First-principles data

HSE06 ΔSCF on r2SCAN+rVV10 geometries gives a surface Zr atom (bonded to 8 O; 4.6 Å below the adsorbate-free surface's top heavy atom; one of 2 alike) beside reacted F2 (split into 2 × F (on Zr)) on bare monoclinic-phase ZrO2 (-111) substrate (coverage = 0.75/nm2) (remark: its lab check passed, but had no case like this; its calibration, in a metal, may not carry over; other products may be lower; less sure for a transition metal in a compound) a binding energy Eb of the zirconium 3d5/2 level with respect to the vacuum level of the surface without adsorbates (calibrated to one measured line) of 186.67 eV.